We ran DFT-LDA on Mg<sub>3</sub>Zn<sub>3</sub>S<sub>2</sub>Se<sub>4</sub> (Cm) (+2% [010] uniaxial strain, lateral dimensions fixed) and found that its calculated minimum direct energy gap is 1.677 eV. When Ba<sub>2</sub>SrCaS<sub>4</sub> (P2/m) is calculated with GGA-PBEsol, the lowest q = 0 optical phonon frequency ν<sub>opt</sub> (minus sign if imaginary) is 68.79 cm-1, the average electronic part of the relative permittivity is 5.088 and the n<sub>∞</sub> (orientational average) is 2.256.